Calculated properties

formula & space group & theory & result \\
\hline
KNa4AuSb2 & R-3m, No. 166 & GGA-PBEsol & V/N 29 A^3/atom \\
ThLa & Pm-3m, No. 221 & GGA-PBEsol & E_form 0.2 eV per atom \\